Calculated properties

| crystal | space group | case | method | remark | result |
|---|---|---|---|---|---|
| amorphous Ni50Ta50 with one Ta atom replaced by P | - | averaged over sites | PBEsol on r2SCAN geometries | the same calculation in r2SCAN missed its lab check; a learned potential made the glass; only 1 site gave a value; sites were chosen for an easy hop of the host's atom | excess activation energy of vacancy-mediated hopping over Ta's own (hop barrier difference less vacancy binding) 0.73 eV |
| the second intermediate in the aqueous cleavage of the Si-O bond of SiF3-OSi(OH)F2 (a cluster model of SiO2) by water (helped by H3PO4) | - | 3 further explicit waters, etchant at 1 mol/L, associative path; at this point: adduct | ωB97M-V/SMD//B3LYP-D4 | - | Si-O WBO (bond to leaving group) 0.64; partial charge on the central Si from IAO population analysis 2.02 e; q_IAO(leaving O) -1.03 e |
| reaction Co(tmeda)Cl2* → Co(CH3N(CH2)CH2CH2N(CH3)CH3)Cl2* + H* on Si-terminated CoSi2(111) precovered with 6.1 Co per nm² | - | 1.49 nm² cell, tmeda: tetramethylethylenediamine | rev-vdW-DF2 | this method missed its lab check on clean surfaces' barriers; the barrier may be too high, as the path starts above the reactants' lowest state; the clean surface was searched harder than the layer; the clean surface's value is doubtful; it binds differently on the clean surface | ΔE_a,app (covered − clean), with gas-phase reference states -0.72 eV |
| β-Ga2O3 | C2/m | Zr(Ga)-Fe(Ga) pair, charge +1, spin 5/2, on the Ga site with 6 O at a mean 2.00 Å and the Ga site with 6 O at a mean 2.00 Å, about C1 symmetry, nucleus: Zr with 6 O at 2.01 to 2.17 Å, part of the defect, 3.13 Å from the atom with the most spin | DD-PBE0 on HSE06 geometries | - | integrated spin magnetization in the atom's Voronoi volume 0.001 electrons |
| additional N atom in a-Ta50Si20N30 | - | average over simulation cells, zero-point energy not included | PBEsol on rescaled r2SCAN geometries | not checked against measurements; exchange with the host's own atoms wasn't searched, and may be easier; for H in metallic glasses such barriers are mostly above the measured ones; a learned potential made the glass | per-atom permeation barrier relative to gaseous N2 0.63 eV |
| W_4 cluster on the hydroxylated (-111) surface of monoclinic HfO2 with 2.3 nm⁻² terminal OH and 2.3 nm⁻² bridging OH | - | - | r2SCAN+rVV10 | this method missed its lab check; reactions weren't searched for, so a lower one may exist | ΔE (surface-bond-breaking vs lowest-energy intact configuration) -1.66 eV |
| SiO2-covered 4H-SiC(11-20) | - | Si atom (bonded to 2 O at 1.62 to 1.63 Å and 2 C at 1.79 to 1.89 Å; 2.4 Å from the defect's centre; 0.1 Å into the amorphous SiO2 from the interface) at N on C's site with added H (charge 0; 2.1 Å into the 4H-SiC from the interface) in a stack | HSE06 ΔSCF | atoms' shifts narrowly missed their lab check; one small model of the interface; the frozen core made Si's shifts 12% too large in test molecules | Si 2p core-level shift (CLS) referenced to the same atom in the defect-free cell 0.41 eV |
| α-cristobalite SiO2(101) with 4.9 single silanols per nm² | - | band of the O-H stretch of OH bonded to Hf (the 2nd highest in wavenumber of 3 such; one mode per cell) at the reacting site before the step Hf-O-H* + Hf(NMe2)4 → Hf-O-Hf(NMe2)3* + HNMe2 (earlier: HfCl4 binds at O-H and loses Cl as HCl, then H2O replaces the grafted group's Cl with OH, releasing HCl (three times)), 1.6 nm² cell | r2SCAN+rVV10 | - | mean bond length ⟨r⟩ of the stretching bonds 0.959 Å; bond-projected interatomic force constant in Cartesian coordinates 51.2 eV/Å² |
| AlH(CH3)2* → Al(CH3)2* + H* over Al-terminated Al3Ta(110) in the presence of 8.6 CH3O per nm² | - | cell cross-section 1.4 nm^2 | RPBE//rev-vdW-DF2 | the layer has a lower arrangement that the search missed; the surface itself rearranges; the layer rearranges into a higher form than its reference, and a lower one may exist; the barrier may be too low, as DFT didn't follow the whole path; it binds differently on the clean surface | ΔE_a,app (covered − clean), with gas-phase reference states 1.80 eV |
| rutile SnO2 | - | point defect Ca(Sn), spin magnetic moments of 3 and 2 μB in charge states +1 and 0, respectively | r2SCAN | the spin is unsure; a lower electronic state was found; one charge would lose its carrier to a band; such values missed their lab check | energy released on relaxing charge state +1 from the equilibrium geometry of charge state 0 to its own 0.32 eV; S_HR in charge state +1, from the geometry of charge state 0 6.2; effective phonon energy ħΩ in charge state +1, along the +1/0 configuration coordinate 16 meV; energy released on relaxing charge state 0 from the equilibrium geometry of charge state +1 to its own 0.39 eV; S_HR in charge state 0, from the geometry of charge state +1 10; effective phonon energy ħΩ in charge state 0, along the +1/0 configuration coordinate 16 meV |
| IrSi (iridium silicide) | Pnma | point defect Cu(Si), Δμ_i ≤ 0 and vacancy E_f ≥ 0 as the only bounds on the rich limits, no limits from other compounds | optB86b-vdW on r2SCAN geometries | not checked against measurements | dissolution energy of Cu from bulk Cu (Ir-rich) 1.23 eV; dissolution energy of Cu from bulk Cu (Si-rich) 2.52 eV |
| third transition state in the aqueous cleavage of the Si-O bond of Si(OSiH3)(OH)2-OSiH3 (a cluster model of SiO2) by acid hydrolysis with H3O⁺ | - | 4 further explicit waters, etchant at 1 mol/L, associative path; at this point: Si-O breaks and 2 H transfers | B3LYP-D4/C-PCM | - | Si-O bond distance (bond to the leaving group) 1.955 Å; absolute value of the imaginary frequency 501 cm-1 |
| the reaction Rh(C2H4)2(Cp)* → Rh(cyclo[CCHCHCHCH])(C2H4)2* + H* on Rh(211) precovered with 11.2 H per nm² | - | 1.78 nm² cell | RPBE//rev-vdW-DF2 | an adsorbate's ring lies on the surface, and has nearly left its metal; an adsorbed state may be short-lived; the reactant is unbound in this method, so this means little | activation energy (E_a) relative to the adsorbed reactant state 0.85 eV |
| InGaZnO4 (R3m) with Pb on 25% of the In sites (3.1×10²¹ cm⁻³) | - | crystal with Ga and Zn in separate layers, periodic array of neutral dopants, at the undoped r2SCAN lattice, no spin-orbit coupling | LAK on r2SCAN geometries | not checked against measurements; its carriers are neither clearly free nor bound; the conduction band edge is ill-defined | doping-induced conduction band edge shift ΔE_c for the lowest split level (majority spin) -1.218 eV; spectral weight of the lowest majority-spin level of the split conduction band minimum 60 %; dopant-induced energy shift of the second-lowest level arising from conduction-band-edge splitting in the majority-spin channel 1.099 eV; SW of the second-lowest conduction-band-edge sublevel, majority spin 38 % |
| GaN (gallium nitride) | P63mc | lattice Ga atom given an initial recoil energy, wz, primary knock-on atom with 4 N neighbours, 192 atoms, T = 0 K, launched along [-0.7 1 -0.3 0.12], 50° off a bond, passing 0.8 Å from the Ga atom 3.1 Å downrange | r2SCAN molecular dynamics | - | greatest distance of the primary recoil atom from its original site for an initial kinetic energy of 11.9 eV 1.87 Å; greatest distance of the primary recoil atom from its original site for an initial kinetic energy of 14.3 eV 2.05 Å; greatest distance of the primary recoil atom from its original site for an initial kinetic energy of 17.2 eV 2.25 Å; greatest distance of the primary recoil atom from its original site for an initial kinetic energy of 20.6 eV 2.48 Å; greatest distance of the primary recoil atom from its original site for an initial kinetic energy of 24.8 eV 2.74 Å; greatest distance of the primary recoil atom from its original site for an initial kinetic energy of 29.7 eV 3.05 Å |
| 4H-SiC | - | P(Si)-P(C) pair, 4H polytype, charge +1, spin 1/2, on the hexagonal site of C and the quasi-cubic site of Si, about Cs symmetry, nucleus: Si with 4 C at 1.88 to 1.90 Å, 2.78 Å from the atom with the most spin | DD-PBE0 on HSE06 geometries | this charge is never the stable one | integrated spin magnetization in the atom's Voronoi volume 0.044 electrons |
| a shorted capacitor of polar (Pca21) Hf0.5Zr0.5O2 (111) between Pt(111) electrodes | - | 6 cation planes thick, ordered alloy, fcc Pt strained to fit the film, abrupt single-domain model, polarization counted from cubic fluorite, with 1 O added for each outermost cation at its top interface, polarized toward the top interface, planes counted from the interface that the polarization points away from | r2SCAN+rVV10 | not checked against measurements; an electrode reconstructed | mean net Bader charge on the cations of cation layer 1 2.62 e; mean net Bader charge on the cations of cation layer 2 2.67 e; mean net Bader charge on the cations of cation layer 3 2.67 e; mean net Bader charge on the cations of cation layer 4 2.67 e; mean net Bader charge on the cations of cation layer 5 2.67 e; mean net Bader charge on the cations of cation layer 6 2.67 e |
| wurtzite AlN | P63mc | v(N)-Y(Al) pair, charge -2, spin 1/2, about Cs symmetry, nucleus: Y with 4 N at 2.22 to 2.90 Å, part of the defect and with the most spin | PBEsol on HSE06 geometries | - | integrated spin magnetization in the atom's Voronoi volume 0.239 electrons |
| V_O + H near the SiO2/Si(001) interface | - | z = 0.3 Å into Si, with z = 0 at interface 1 | r2SCAN | one site in one model; not checked against measurements | ΔE_pass (molecular H2 reference, E_F at Si midgap, negative if exothermic) 0.93 eV |
| rutile TiO2 | P42/mnm | point defect Ru(Ti), total magnetic moment 3 μB for q = +1 and 2 μB for q = 0, metastable configuration at q = +1 | HSE06 | depends on the cell's size; such barriers missed their lab check, and real ones can be far lower | Marcus barrier for electron capture in charge state +1 0.29 eV |
| bixbyite In2O3 | Ia-3 | interstitial F, net spin 2 μB at charge +1 and 1 μB at charge 0 | HISS | the same atoms are lower as another defect; from an extrapolated curve; such values missed their lab check | energy released on relaxing charge state +1 from the equilibrium geometry of charge state 0 to its own 1.09 eV; S_HR in charge state +1, from the geometry of charge state 0 38 |
| the reaction SiBr3Cl* → SiBr3* + Cl* on Si-terminated HfSi(210) (axes b < c < a) | - | - | RPBE//rev-vdW-DF2 | not checked against measurements | energy of reaction with all species adsorbed separately -2.07 eV |
| clean Mo(110) | - | C atom (in CH3O; bonded to 3 H and O) of reacted Si(nPr)(OMe)3 (split into C5H13O2Si (on Mo) and CH3O (on Mo)), adsorbate coverage of 0.65 per nm² | r2SCAN ΔSCF on r2SCAN+rVV10 geometries | not checked against measurements; other products may be lower | core-level C 1s binding-energy shift (relative to C bonded to 3 H and O in gaseous Si(nPr)(OMe)3, a mean over 3 such atoms, after adding the adsorbate-free surface's work function) -1.35 eV; initial-state part of the C 1s shift (relative to C bonded to 3 H and O in gaseous Si(nPr)(OMe)3, a mean over 3 such atoms, after adding the adsorbate-free surface's work function) 1.24 eV; final-state (screening) part of the C 1s shift (relative to C bonded to 3 H and O in gaseous Si(nPr)(OMe)3, a mean over 3 such atoms, after adding the adsorbate-free surface's work function) -2.59 eV |
| interstitial H in the subsurface region of the Si-terminated h-MoSi2(10-11) surface | - | 1.4 hydrogen atoms per nm², in the most stable of the sites lying up to 2.15 Å under the surface | RPBE on rescaled rev-vdW-DF2 geometries | the same calculation in rev-vdW-DF2 missed its lab check on pure metals | H solution energy relative to half a gas-phase H2 molecule (negative if exothermic) 0.81 eV; relative energy vs. surface H 1.12 eV |